Computed values

r²SCAN gives CsKPtC₂ [P2/c, #13] ((2,2) superlattice) a mean interatomic distance between cesium and its 9 nearest neighbouring atoms of 3.518 Å and a mean interatomic distance between potassium and its 9 nearest neighbouring atoms of 3.303 Å.